First-principles data

According to HSE06, the oxygen self-interstitial in alpha-Al2O3 in R-3c (charge -1, spin 1/2, about C2 symmetry, nucleus: Al with 7 O at 1.85 to 2.14 Å, 1.85 Å from the atom with the most spin, mean of 2 alike) (remark: this charge is never the stable one; the isotropic part lacks core polarization) has an isotropic ²⁷Al hyperfine coupling a of -32.9 MHz and an axial ²⁷Al hyperfine coupling b (A∥ = a + 2b) of 0.84 MHz.